{"compound": "NaHgSbO4", "space_group": "I-4", "method": "MACE-MPA-0 (machine-learned potential)", "remark": "doubtful: it relaxed to a cell whose proportions differ from the given one's by over 8%", "C44 [GPa]": 9.39, "Poisson's ratio (Hill)": 0.399, "isotropic aggregate VP [km/s]": 2.821, "speed of sound (shear waves, polycrystal) [km/s]": 1.155, "θD^el [K]": 144.5}